Calculated properties

Crystal; Symmetry; Case; Functional; E_strain [meV/atom]; Uniaxial tensile stress (negative in compression) [GPa]
triclinic lutetium copper oxide Lu3CuO6; P-1, No. 2; +2% uniaxial strain along [100]; r2SCAN; 2.615; 3.391